{"formula": "complex of one oxygen vacancy and 2 hydrogen atoms near the a-SiO₂/a-InGaZnO₄ interface", "case": "0.7 Å into the amorphous InGaZnO4 from interface 2", "xc": "HSE06", "remark": "one site in one model; includes a wider rearrangement of the stack; an unsure charge correction; a lower structure may be missing; the passivant doesn't stay bonded at the defect; not checked against measurements", "BE (positive if bound) vs. 2 separate interstitial H 4.1 Å into a-SiO₂, E_F set at the a-InGaZnO₄ VBM [eV]": 1.68, "E_bind (>0 if bound) with respect to 2 separate H_i at 4.1 Å inside a-SiO₂, E_F at the a-InGaZnO₄ conduction-band minimum [eV]": 1.68}